- a free-standing (011) film of 4 cation layers cut from polar orthorhombic (Pmn21) HfO2, indexed on a 3.4 × 5.1 × 3.8 Å cell, bare, faces named by its polarization as cut: HSE06 on r2SCAN+rVV10 geometries (remark: not checked against measurements; the film left that phase as it relaxed, and what it became depends on the search) surface excess energy per unit area relative to the parent crystal, averaged over both sides 0.813 J/m², E − E(bulk monoclinic P21/c) 411.2 meV per cation, difference in vacuum energy level, positively poled face minus negatively poled face 0.00 eV
- freestanding ZrO2 membrane with (101) faces and 7 cation layers, derived from the polar oIII polymorph (Pca2_1), bulk P ∥ c, clean slab: PBEsol on r2SCAN+rVV10 geometries (remark: not checked against measurements; includes the effect of the field from its faces' net charge; it may have no barrier to the lower form; only metastable) surface excess energy per unit area relative to the parent crystal, averaged over both sides 1.772 J/m², E − E(bulk monoclinic P21/c) 638.1 meV per cation